DFT results

crystal & symmetry & functional & E_form [eV atom⁻¹] \\
\hline
monoclinic Lu1 O4 W1 & P2/c & HSE06 & -2.73 \\
orthorhombic La1 Ni1 Y2 & Pnma & r2SCAN & -0.19 \\
dolomite-type CaSn(BO3)2 & - & r2SCANh & -2.65 \\
trigonal Lu1 O6 Sb1 Sn1 & P312 & HSE06 & -2.16 \\
1:2 ordered perovskite Ba3MgNb2O9 & - & r2SCAN & -3.23 \\
rhombohedral In3 Mg2 Pd3 & R-3m & r2SCAN & -0.57 \\
monoclinic As1 Cd2 Sb3 Sn2 & C2 & r2SCAN+rVV10 & -0.08 \\
monoclinic Ca1 Mg3 O12 Si4 & C2 & HSE06 & -2.97 \\